r²SCAN run on Ga2Al2PAs3 in Fmm2, -0.75% biaxial strain in the (001) plane finished: longest distance from P to its first shell of neighbours = 2.376 Å, strain normal to the (001) plane = 0.678 %
r²SCAN run on Ta2NbAsP2 in Amm2, -1% uniaxial strain along [001] finished: longest distance from P to its first shell of neighbours = 2.547 Å, mean transverse strain = 0.265 %
r²SCAN run on Nb4AsP3 in Pmm2, -4.5% biaxial strain in the (001) plane finished: longest distance from P to its first shell of neighbours = 2.525 Å, strain normal to the (001) plane = 4.815 %
r²SCAN run on Al3AsInP3 in Pmm2, pressure: 3 GPa finished: longest distance from P to its first shell of neighbours = 2.505 Å, change in volume = -3.384 %
r²SCAN run on beta-P2W, +1% isotropic strain within the (100) plane finished: longest distance from P to its first shell of neighbours = 2.172 Å, strain normal to the (100) plane = -0.594 %
r²SCAN run on As7P5Ru3 in P1, +1% uniaxial deformation along [010] finished: longest distance from P to its first shell of neighbours = 2.455 Å, mean transverse strain = -0.250 %
HSE run on Al2AsO8P in Cmmm finished: longest distance from P to its first shell of neighbours = 1.734 Å
GGA-PBEsol run on AlGa2N2P in Imm2, +0.8% isotropic strain within the (001) plane finished: longest distance from P to its first shell of neighbours = 2.317 Å, strain normal to the (001) plane = -0.883 %